Simulation summary

NbRe (space group Cmmm)
functional: PET-OMat-S (machine-learned potential)
remark: without LO-TO splitting
highest Γ-point phonon frequency: 229 cm-1

BaPbSn₂O₆ (space group P4/mmm)
functional: vdW-DF-cx
remark: doubtful
hole effective mass mh* harmonically averaged over directions: 1.462 m_0

YSc2AlN4 (space group C2), -1.5% biaxial strain in the (100) plane
functional: DFT-PBEsol
remark: doubtful: the gap is so narrow that the bands may be crossed or inverted
computed smallest valence-to-conduction band gap at the same k-point: 0.169 eV

TaTiRe₂ (space group P2/m), -1% (001) biaxial strain
functional: DFT-PBE
atomic volume: 15.7 Å^3/atom